Calculated properties

TaVNiB2 (tantalum vanadium nickel boride) in Imm2, no. 44, (010) face, no spin by r2SCAN meta-GGA → work function 5.37 eV
Rh-Zn-Ga compound Rh3ZnGa2 in P4/mmm, no. 123 by r2SCAN meta-GGA → volume 13.4 Å³/atom
ZnInGaSnP4 in I-4 by HSE06+D3 → volume 22.0 Å³/atom
AuScS2 in R-3m by r2SCAN meta-GGA → energy of formation -1.39 eV/atom
ordered Cd0.5Zn0.5As in Pca21, no. 29 by r2SCAN meta-GGA → bulk modulus 55 GPa
F3 Nb1 O3 Ta1 in R3m, no. 160 by r2SCAN meta-GGA → net moment 0.00 μB/atom
TiTaB2 (titanium tantalum boride) in P21/m, no. 11 by r2SCAN meta-GGA → bulk modulus 257 GPa
LiGaTi2O6 (lithium gallium titanium oxide) in Cm, no. 8 by r2SCAN meta-GGA → shear modulus 49 GPa, Young's modulus 133 GPa
ordered Sc0.125Al0.875N in Cm, no. 8 by HSE06 hybrid DFT (remark: without LO-TO splitting) → top optical phonon 773 cm-1
Zn3Ga2Te4 in Pmm2 by r²SCAN+rVV10 → volume 28.2 Å³/atom
HgGa2Te2 (mercury gallium telluride) in P-3m1, no. 164 by r²SCAN+rVV10 → density 6.27 g/cm³, energy above competing phases 99 meV/atom, cohesive energy 2.60 eV/atom
As3 Hg2 Mo2 P1 Se4 in Pm, no. 6 by r²SCAN+rVV10 → bulk modulus 38 GPa